Calculated properties

## KAgCa2Cl6 (potassium silver calcium chloride) (Cmcm, No. 63)
r2SCAN+rVV10 results
magnetic moment: 0.0 μB/atom

## tetragonal CsPb2Br5
r2SCAN+rVV10 results
magnetic moment: 0.0 μB/atom

## RbAcS2 (rubidium actinium sulfide) (R-3m, No. 166)
DFT (r2SCAN) results
magnetic moment: 0.0 μB/atom

## Ca2PdH4 (calcium palladium hydride) (I4/mmm, No. 139)
r2SCAN+rVV10 results
magnetic moment: 0.0 μB/atom

## Ti2BCl2 (R-3m, No. 166)
rev-vdW-DF2 results
magnetic moment: 0.0 μB/atom

## YBiO2Cl2 (P4/nmm, No. 129)
r2SCAN+D4 results
magnetic moment: 0.0 μB/atom

## CaNi2Al4Si3 (calcium nickel aluminum silicide) (P-3m1, No. 164)
DFT (r2SCAN) results
magnetic moment: 0.0 μB/atom

## ThAl3 intermetallic (P63/mmc, No. 194)
DFT (r2SCAN) results
magnetic moment: 0.0 μB/atom

## Ra2PdAu intermetallic (P21/m, No. 11)
DFT (r2SCAN) results
magnetic moment: 0.0 μB/atom

## LiMg8ScO10 (Cmmm)
DFT (r2SCAN) results
magnetic moment: 0.0 μB/atom

## defect chalcopyrite cadmium gallium telluride (I-4, No. 82)
r2SCAN+rVV10 results
magnetic moment: 0.0 μB/atom

## CaRu2B2 (calcium ruthenium boride) (Fddd, No. 70)
DFT (r2SCAN) results
magnetic moment: 0.0 μB/atom